DFT results

Crystal; Space group; Method; Result
Zn3BeTe4 (zinc beryllium telluride); P-43m; r2SCAN+rVV10; "rms vibrational amplitude of zinc along a single axis at T = 0 K 0.049 angstrom; rms vibrational amplitude of beryllium along a single axis at T = 0 K 0.073 angstrom; rms vibrational amplitude of tellurium along a single axis at T = 0 K 0.038 angstrom"
γ-GaSe; R3m; r2SCAN+rVV10; "rms vibrational amplitude of gallium along a single axis at T = 0 K 0.045 angstrom; rms vibrational amplitude of selenium along a single axis at T = 0 K 0.043 angstrom"
Na2MnSiO4; Pc; r2SCAN+U; "rms vibrational amplitude of sodium along a single axis at T = 0 K 0.065 angstrom; rms vibrational amplitude of manganese along a single axis at T = 0 K 0.046 angstrom; rms vibrational amplitude of silicon along a single axis at T = 0 K 0.043 angstrom; rms vibrational amplitude of oxygen along a single axis at T = 0 K 0.061 angstrom"
U2O(PO4)2; Cmce; r2SCAN+U; "rms vibrational amplitude of uranium along a single axis at T = 0 K 0.027 angstrom; rms vibrational amplitude of phosphorus along a single axis at T = 0 K 0.039 angstrom; rms vibrational amplitude of oxygen along a single axis at T = 0 K 0.066 angstrom"
Heusler YAu2In; Fm-3m; r²SCAN; "rms vibrational amplitude of yttrium along a single axis at T = 0 K 0.042 angstrom; rms vibrational amplitude of gold along a single axis at T = 0 K 0.043 angstrom; rms vibrational amplitude of indium along a single axis at T = 0 K 0.041 angstrom"
EuMgH4 (europium magnesium hydride); Cmc21; r²SCAN; "rms vibrational amplitude of europium along a single axis at T = 0 K 0.040 angstrom; rms vibrational amplitude of magnesium along a single axis at T = 0 K 0.057 angstrom; rms vibrational amplitude of hydrogen along a single axis at T = 0 K 0.146 angstrom"
LiGe2N3; Cmc21; r²SCAN; "rms vibrational amplitude of lithium along a single axis at T = 0 K 0.080 angstrom; rms vibrational amplitude of germanium along a single axis at T = 0 K 0.033 angstrom; rms vibrational amplitude of nitrogen along a single axis at T = 0 K 0.051 angstrom"
BaMg2S3 (barium magnesium sulfide); Immm; r²SCAN; "rms vibrational amplitude of barium along a single axis at T = 0 K 0.042 angstrom; rms vibrational amplitude of magnesium along a single axis at T = 0 K 0.058 angstrom; rms vibrational amplitude of sulfur along a single axis at T = 0 K 0.054 angstrom"
Cs2Sn3Sb2S10; P21/c; r2SCAN+rVV10; "rms vibrational amplitude of cesium along a single axis at T = 0 K 0.051 angstrom; rms vibrational amplitude of tin along a single axis at T = 0 K 0.042 angstrom; rms vibrational amplitude of antimony along a single axis at T = 0 K 0.044 angstrom; rms vibrational amplitude of sulfur along a single axis at T = 0 K 0.058 angstrom"
Cu2GeSe3; Cc; r²SCAN; "rms vibrational amplitude of copper along a single axis at T = 0 K 0.053 angstrom; rms vibrational amplitude of germanium along a single axis at T = 0 K 0.042 angstrom; rms vibrational amplitude of selenium along a single axis at T = 0 K 0.043 angstrom"
Na2BeSe2 (sodium beryllium selenide); Ibam; r²SCAN; "rms vibrational amplitude of sodium along a single axis at T = 0 K 0.074 angstrom; rms vibrational amplitude of beryllium along a single axis at T = 0 K 0.072 angstrom; rms vibrational amplitude of selenium along a single axis at T = 0 K 0.046 angstrom"
Ge2ON2; Imm2; r²SCAN; "rms vibrational amplitude of germanium along a single axis at T = 0 K 0.034 angstrom; rms vibrational amplitude of oxygen along a single axis at T = 0 K 0.058 angstrom; rms vibrational amplitude of nitrogen along a single axis at T = 0 K 0.052 angstrom"